Calculated properties

HSE06 predicts that S on C's site next to interstitial C in C in Fd-3m (charge +1, spin 1/2, about C1 symmetry, nucleus: C with 4 C at 1.51 to 1.56 Å, 2.26 Å from the atom with the most spin) has a principal ¹³C hyperfine coupling constant of smallest magnitude of 34.6 MHz, a ¹³C hyperfine tensor eigenvalue with the second-largest absolute value of 35.3 MHz, an A(¹³C) principal value (largest in magnitude) of 46.0 MHz and a core-polarization contribution to the ¹³C isotropic hyperfine coupling constant of -2.69 MHz.
RPBE on rescaled r2SCAN geometries gives He trapped at a vacancy of Si in Ti5Si3 in P63/mcm (remark: not checked against measurements) a log₁₀ cv for 50% He trapping at 100 °C (cv in vacancies per host atom) of -13.2, a log₁₀ cv for 50% He trapping at 400 °C (cv in vacancies per host atom) of -7.8 and a log₁₀ cv for 50% He trapping at 800 °C (cv in vacancies per host atom) of -5.3.
transition-state theory on PBEsol with r2SCAN+rVV10's prefactor predicts that a single W adatom on Pt(111) under 1.5% of biaxial compression (remark: not checked against measurements) has a rate constant k_hop(25 °C) per path, easiest direction of 1.4e+08 s⁻¹, a rate constant k_hop(100 °C) per path, easiest direction of 1.1e+09 s⁻¹, a rate constant k_hop(250 °C) per path, easiest direction of 1.2e+10 s⁻¹ and a rate constant k_hop(400 °C) per path, easiest direction of 4.5e+10 s⁻¹.
rev-vdW-DF2 gives Co(Me-amd)2 adsorbed on Co/Si-terminated CoSi(100) precovered with 6.4 Cl per nm² (1.56 nm² cell, Me-amd: N,N'-dimethylacetamidinate) a Bader charge on the adsorbate (net) of -0.59 e.